First-principles data

compound & space group & case & theory & result \\
\hline
Cu$_{2}$HgSiSSe$_{3}$ & Cm, #8 & - & HSE06 & atomic volume 22 A^3/atom \\
Co$_{2}$NiCuAl$_{4}$ & Amm2, #38 & neutral Al-site vacancy (VAl) (site 2 of 2), calculated in a cell of 32 atoms & PBEsol & electronic density of states near the Fermi level (within about 0.4 eV) 0.572 states/eV per atom \\
Au$_{2}$AsPO$_{8}$ & C2, #5 & - & HSE06 & effective mass of electrons 2.97 mₑ \\
BeCd3Te4 & I-42m & - & PBEsol & atomic volume 31 A^3/atom \\
Pt$_{2}$ZnSi & P2$_{1}$/m, #11 & - & r2SCAN & electronic density of states near the Fermi level (within about 0.4 eV) 0.298 states/eV per atom \\
Ca$_{3}$IrAl$_{3}$Si$_{2}$ & P$\bar{6}$2m, #189 & - & r²SCAN+rVV10 & E$_{f}$ -0.6 eV atom⁻¹ \\
Ti$_{2}$NAs (11$\bar{2}$0) surface & R3m, #160 & 6.3 Å thick & LDA & electronic density of states near the Fermi level (within about 0.2 eV) 0.603 states/eV per atom \\
SrInP (100) surface & Pnma, #62 & 14.8 Å thick & LDA & γ$_{surf}$ 0.9 J m⁻² \\